## monoclinic ZrO2, F–Ca complex (F(O)–Ca(Zr)), charge 0, spin 1/2, on the O site with 3 Zr at a mean 2.09 Å, about C1 symmetry, nucleus: Zr with 7 O at 2.04 to 2.35 Å, 2.06 Å from the atom with the most spin
r²SCAN on HSE06 geometries results
remark: this charge is never the stable one; the isotropic part is numerically unsure by about 3 MHz; the isotropic part lacks core polarization; in a test radical the isotropic part was over 25% off the all-electron value
isotropic component of the ⁹¹Zr hyperfine tensor: 13.4 MHz